DFT results

tetragonal Nb4N3 (space group I4/mmm), Re diffusion by exchange with a vacancy, on Nb's site, paired with a vacancy of Nb | RPBE on r2SCAN geometries (remark: the same calculation in r2SCAN missed its lab check) | activation energy of diffusion at a fixed vacancy concentration 3.32 eV
WC (space group P-6m2), Sn migration by the vacancy mechanism, on W's site, paired with a vacancy of W | optB86b-vdW on r2SCAN geometries (remark: the same calculation in r2SCAN missed its lab check) | activation energy of diffusion at a fixed vacancy concentration 3.25 eV
hexagonal MoC (space group P-6m2), Ta diffusion by exchange with a vacancy, on Mo's site, paired with a vacancy of Mo | optB86b-vdW on r2SCAN geometries (remark: the same calculation in r2SCAN missed its lab check) | activation energy of diffusion at a fixed vacancy concentration 2.90 eV
RuSi (space group Pm-3m), Ge migration by the vacancy mechanism, on Ru's site, paired with a vacancy of Ru | optB86b-vdW on r2SCAN geometries (remark: the same calculation in r2SCAN missed its lab check; may not be converged with the cell's size; an upper bound) | activation energy of diffusion at a fixed vacancy concentration 2.58 eV
cubic NiSi2 (space group Fm-3m), Cr diffusion by exchange with a vacancy, on Ni's site, paired with a vacancy of Ni | PBEsol on r2SCAN geometries (remark: the same calculation in r2SCAN missed its lab check) | activation energy of diffusion at a fixed vacancy concentration 3.73 eV
cubic PtAl2 (space group Fm-3m), Mo diffusion by exchange with a vacancy, on Al's site, paired with a vacancy of Al | optB86b-vdW on r2SCAN geometries (remark: the same calculation in r2SCAN missed its lab check) | activation energy of diffusion at a fixed vacancy concentration 1.36 eV
cubic TiN (space group Fm-3m), Sb diffusion by exchange with a vacancy, on Ti's site, paired with a vacancy of Ti | optB86b-vdW on r2SCAN geometries (remark: the same calculation in r2SCAN missed its lab check) | activation energy of diffusion at a fixed vacancy concentration 3.36 eV
hexagonal NbB2 (space group P6/mmm), Y diffusion by exchange with a vacancy, on Nb's site, paired with a vacancy of Nb | RPBE on r2SCAN geometries (remark: the same calculation in r2SCAN missed its lab check) | activation energy of diffusion at a fixed vacancy concentration 5.83 eV
cubic RhAl (space group Pm-3m), Sb diffusion by exchange with a vacancy, on Al's site, paired with a vacancy of Al | PBEsol on r2SCAN geometries (remark: the same calculation in r2SCAN missed its lab check; an upper bound) | activation energy of diffusion at a fixed vacancy concentration 1.58 eV
hexagonal VN (space group P-6m2), In diffusion by exchange with a vacancy, starting from In on N's site and a vacancy of N, whose lowest pair has In moved to V's site | optB86b-vdW on r2SCAN geometries (remark: the same calculation in r2SCAN missed its lab check; a structure wasn't relaxed in its final electronic state; an upper bound) | activation energy of diffusion at a fixed vacancy concentration 2.38 eV
orthorhombic TiSi2 (space group Cmcm), K diffusion by exchange with a vacancy, on Si's site, paired with a vacancy of Si, axes a < c < b | optB86b-vdW on r2SCAN geometries (remark: the same calculation in r2SCAN missed its lab check) | activation energy of diffusion at a fixed vacancy concentration 0.26 eV
hexagonal Ti2AlC (space group P63/mmc), Pt diffusion by exchange with a vacancy, on Al's site, paired with a vacancy of Al | r²SCAN (remark: this method missed its lab check) | activation energy of diffusion at a fixed vacancy concentration 0.67 eV